Computed values

At the r2SCAN+rVV10 level, initially bare Si0.5Ge0.5(100), with buckled dimers (p(2×2)), after adsorbing 4.9 F per nm² (1.23 nm² surface cell) (remark: a rebuilt layer, which a real surface needn't reach; one random arrangement of the alloy) shows an avg. Bader partial charge prior to modification, surface Si binding 1 added F of -0.15 e, a mean atoms-in-molecules (AIM) Bader charge after the modification for surface Si having 1 added F in its coordination shell of 0.81 e, a mean interatomic distance prior to modification along the retained back-bonds to Ge and Si neighbours, for surface Si later bound to 1 newly introduced F of 2.370 Å and a mean bond distance ⟨r⟩ after surface treatment for the surviving backbonds to Ge and Si of a surface Si atom with 1 newly attached F of 2.404 Å.
At the r2SCAN+rVV10 level, the clean W(110) surface after uptake of 4.7 H atoms/nm² (0.85 nm² surface cell) shows an avg. Bader partial charge prior to modification, surface W binding 1 added H of -0.07 e, a mean atoms-in-molecules (AIM) Bader charge after the modification for surface W having 1 added H in its coordination shell of 0.09 e, a mean interatomic distance, prior to modification, along the W–W back bonds that stay intact, for surface W binding 1 added H of 2.717 Å and an average length of the unbroken W–W back bonds after surface modification, for surface W atoms with 1 added H attached of 2.722 Å.
According to r2SCAN+rVV10, initially clean, siloxane-terminated α-quartz SiO₂(0001) with 1.4 O/nm² replaced by Cl (2 Cl per O) (1.44 nm² surface cell) (remark: a rebuilt layer, which a real surface needn't reach) has a mean net Bader charge before modification, lifted surface Si atoms bonded to 2 added Cl atoms of 3.35 e, a ⟨q_Bader⟩ after modification, lifted surface Si bonded to 2 added Cl of 3.22 e, an avg. Si–O backbond length, pre-modification (only bonds left intact, raised surface Si with 2 added Cl attached) of 1.605 Å and an average length of the remaining back bonds to O on the modified surface, for lifted surface Si binding 2 added Cl of 1.610 Å.
According to r2SCAN+rVV10, HF-dosed m-HfO₂(-111), initially clean, at an uptake of 0.8 HF nm⁻² (1.31 nm² surface cell) (remark: a rebuilt layer, which a real surface needn't reach) has an avg. Bader partial charge prior to modification, surface O binding 1 added H of -1.25 e, a mean atoms-in-molecules (AIM) Bader charge after the modification for surface O having 1 added H in its coordination shell of -1.27 e, a pre-modification average O–Hf back-bond distance (bonds that remain unbroken) at surface O sites that bind 1 added H of 1.969 Å and a mean O–Hf back-bond length after modification, intact back bonds of surface O bonded to 1 added H of 2.351 Å.